hydroxylated monoclinic HfO2 (-111) facet with 2.3 terminal OH and 2.3 μ-OH groups per nm², surface O atom (bonded to 3 Hf, and to Si of the adsorbate; 1.2 Å below the adsorbate-free surface's top heavy atom) beside intact adsorbed Si2H6, coverage 0.76 per nm² by r²SCAN+rVV10 -> smallest bonded O–Hf distance 2.25 Å, longest O-Hf bond distance 2.39 Å, surface–adsorbate O–Si bond length 1.72 Å